When W4MoC5 in Amm2 is calculated with PET-OMAD-S (machine-learned potential), the K0 is 359 GPa.
We ran PET-OMAD-S (machine-learned potential) on YCu2Si2 in I4/mmm and found that its K0 is 116 GPa.
We ran SevenNet-l3i5 (machine-learned potential) on ZrMnAu4 in C2/m and found that its K0 is 124 GPa.
We ran DFT (PBEsol) on Ta2WCo in Fm-3m and found that its K0 is 240 GPa.
When SrNiCu2 in R3m is calculated with hybrid DFT (HSE06), the K0 is 58 GPa.
We ran PET-OMAD-S (machine-learned potential) on Zr6Ga2Al in P-62m and found that its K0 is 98 GPa.
We ran DFT (PBEsol) on Mg2Si3GeO10 in P-1 and found that its K0 is 166 GPa.
When RhCuAl2 in P4/mmm is calculated with DFT (PBEsol), the K0 is 166 GPa.
When CuAl5O8 in F-43m is calculated with DFT (PBEsol), the K0 is 205 GPa.
When Ca3As2 in P-3m1 is calculated with DFT (PBEsol), the K0 is 33 GPa.
When Pt2NiGa in P4/mmm is calculated with MACE-MPA-0 (machine-learned potential), the K0 is 198 GPa.
When Al4BP5 in R3m is calculated with GFN1-xTB (tight binding), the K0 is 81 GPa.
We ran DFT (LDA) on TiNbRu2 in Fm-3m and found that its K0 is 259 GPa.
We ran DFT (PBEsol) on In2Ga2N3Sb in Amm2 and found that its K0 is 76 GPa.
We ran SevenNet-l3i5 (machine-learned potential) on Mo3Au2 in I4/mmm and found that its K0 is 198 GPa.
When SrMgAg2Zn2 in P-3m1 is calculated with PET-OMat-S (machine-learned potential), the K0 is 45 GPa.
We ran DFT (PBEsol) on MgPbCdO2ICl in Cm and found that its K0 is 36 GPa.
When In3BP4 in Amm2 is calculated with PET-MAD-S 1.6 (machine-learned potential), the K0 is 76 GPa.
When Ge2PN3 in P2_1 is calculated with DFT (PBEsol) (remark: doubtful: it relaxed to a cell whose proportions differ from the given one's by over 8%), the K0 is 84 GPa.
When SrSnSb2O8 in C2/m is calculated with SevenNet-l3i5 (machine-learned potential), the K0 is 36 GPa.
When BaSr2CaSe4 in Cmmm is calculated with DFT (PBEsol), the K0 is 45 GPa.
When Pb2NiF6 in P-3 is calculated with BEEF-vdW, the K0 is 47 GPa.
When TaMo2 in Cmcm is calculated with EAM (force field), the K0 is 240 GPa.
We ran DFT (PBEsol) on Sc3RuGaAl2Ge2 in Amm2 and found that its K0 is 111 GPa.
We ran PET-OMAD-S (machine-learned potential) on Au5Cu3 in P4/mmm and found that its K0 is 156 GPa.
When Cd2SnS3 in P-3m1 is calculated with PET-OMAD-S (machine-learned potential), the K0 is 70 GPa.
When BaGa2O4 in P2_1 is calculated with hybrid DFT (HSE06), the K0 is 77 GPa.
We ran DFT (PBEsol) on Li4NI in R-3m and found that its K0 is 37 GPa.
We ran PET-OMAD-S (machine-learned potential) on NaSr2TlCl6 in R3 and found that its K0 is 23 GPa.
When CaLaAgTe3 in P21/m is calculated with DFT (PBEsol), the K0 is 40 GPa.
We ran PET-OMAD-S (machine-learned potential) on InGa2AlSb4 in Cm and found that its K0 is 48 GPa.
We ran DFT (PBEsol) on Mg2LaAs2 in P-3m1 and found that its K0 is 66 GPa.